According to MACE-MPA-0 (machine-learned potential), ZnAu₇ (#10) (uniaxial [010] strain of +0.75%) has a volume of 17.8 Å³/atom.
According to MACE-MPA-0 (machine-learned potential), Cu₃MnNi₄ (#139) (+1.5% (001) biaxial strain, out-of-plane dimension fixed) has an energy relative to the unstrained cell of 5.425 meV/atom and a mean in-plane stress, positive in tension of 4.804 GPa.
At the PBE+D3(BJ) level, MgGeO₃ (#99) (at 1 GPa) shows a mean electron effective mass of 0.24 m_e.
At the vdW-DF-cx level, ScZr₃ (#221) (shear strain of +1.12% between the [110] and [001] directions) shows a density of states at the Fermi level of 1.623 states/eV per atom.
At the PBEsol level, Sn₂Ge₃Se₅ (#12) (+1% (001) biaxial strain) shows a lattice constant a of 13.59 Å, a lattice constant b of 4.074 Å, a lattice constant c of 9.805 Å, a density of 5.970 g/cm³, a mean distance to the nearest neighbour of 2.793 Å and a shortest distance from Sn to its first shell of neighbours of 2.859 Å.
At the PET-MAD-S 1.6 (machine-learned potential) level, β-WP₂ (-2.4% (001) biaxial strain) shows an energy relative to the unstrained cell of 19.67 meV/atom and a mean in-plane stress, positive in tension of -9.205 GPa.
According to GLLB-SC, B₂NP (#187) (at 2 GPa) has a mean electron effective mass of 0.10 m_e.
According to PBEsol, Pd₂IrTiSi₄ (#6) (+1% (001) biaxial strain) has a longest distance from Ti to its first shell of neighbours of 2.521 Å and a strain normal to the (001) plane of -1.131 %.
According to PBE, a 2D sheet of SnTaTe₄ (in-plane εxx = εyy = +3%) (remark: without LO-TO splitting) has a highest zone-center phonon frequency of 155 cm-1.
At the PW91 level, WMo2 (P-3m1) shows a density of states within about 0.2 eV of the Fermi level of 0.556 states/eV per atom.
At the PET-MAD-S 1.6+D3(BJ) (machine-learned potential) level, GaKSTe (#160) shows an elastic constant C44 of 18.63 GPa.
According to r2SCAN+rVV10, FeCoNi2 (Fm-3m) has a net magnetic moment of 1.59 μB/atom.